At the r2SCAN+rVV10 level, the Co2GeSe (011) surface in No. 26 shows a specific surface energy of 1.23 J/m^2.
According to r2SCAN, the (121) surface of magnesium titanium oxide MgTi3O7 in No. 2 has a specific surface energy of 1.03 J/m^2.